Simulation summary

Within r²SCAN+rVV10, Cr5ScTe9 in P-3, trigonal is found to have a formation energy of -0.61 eV per atom.